Computed values

Sc2Ba2Sb2S (I4/mmm, No. 139) was studied in r2SCAN+rVV10, where its total magnetic moment per atom equals 0.17 μB/atom.

Within r2SCAN+U, RuNiSr2O6 (I4/m, No. 87) is found to have a total magnetic moment per atom of 0.40 μB/atom.

Within r²SCAN, VPaKO5 (C2/c, No. 15) is found to have an electron occupation of the 3d subshell per vanadium atom of 3.0, an occupied V 3d band centre relative to the VBM of -4.58 eV, an electron occupation of the 2p subshell per oxygen atom of 4.7 and an occupied O 2p band centre relative to the VBM of -4.78 eV.

Al3Ga2NiY3 (P-62m, No. 189) was studied in r²SCAN, where its shortest Ni–Al bond length equals 2.65 Å, its shortest Ga–Al bond length equals 2.73 Å and its shortest Y–Ni bond length equals 2.82 Å.

Within r²SCAN, AlTi2Si3 (Amm2, No. 38) is found to have a principal EFG component V_zz at the Al site of -0.76 ×10²¹ V/m², an EFG asymmetry parameter η at the Al site of 0.12, a magnitude of the Al quadrupole coupling constant of 2.70 MHz and a highest nuclear quadrupole resonance frequency of aluminum of 0.807 MHz.

Within HSE06, MgSr2SbO6 (R-3, No. 148) is found to have a calculated energy gap for one spin direction of 5.43 eV.

SrRbI2Cl (P4/mmm, No. 123) was studied in r2SCAN+rVV10 shifted to the HSE06 gap, where its refractive index at 589 nm (E ⊥ c) equals 1.77 and its n (E ∥ c, λ = 589 nm) equals 1.72.

Within r2SCAN+rVV10 shifted to the HSE06 gap, AsI (C2/m, No. 12) is found to have a calculated absorption threshold measured from the band-gap energy of 0.09 eV, an energy at which direct absorption first reaches 10 per micrometre of 2.02 eV, a direct contribution to the absorption coefficient at 589 nm of 22 per μm and an ideal PCE at 0.5 μm absorber thickness (direct transitions only) of 29.2 %.

Within r²SCAN, Co2SrAsN (Cmcm, No. 63) is found to have an electron occupation of the 2p subshell per nitrogen atom of 4.4 and an occupied N 2p band center relative to the Fermi level of -4.43 eV.

Pt4Sc3Ca (P4/mmm, No. 123) was studied in r²SCAN, where its bare intraband plasma frequency ħω_p equals 6.61 eV, its lowest plasmon energy equals 11.31 eV, its localized surface plasmon resonance quality factor −ε_1/ε_2 at 633 nm equals 0.84, its opaque-surface solar absorptance α_sol equals 33 %, its visible light transmittance of a 10 nm film equals 47 % and its width of the photon-energy range with hyperbolic dispersion equals 0.00 eV.

Al2Pt8Zr (Immm, No. 71) was studied in r²SCAN, where its volume-normalised absorption cross-section of a small spherical particle in water over 400–700 nm equals 13 μm²/μm³ and its volume-normalised absorption cross-section of a small spherical particle in water over 700–1350 nm equals 4.3 μm²/μm³.

YRb3F7 (Cm, No. 8) was studied in r²SCAN, where its nearest-neighbour F–F distance equals 1.94 Å, its shortest Y–F bond length equals 2.16 Å and its shortest Rb–F bond length equals 2.74 Å.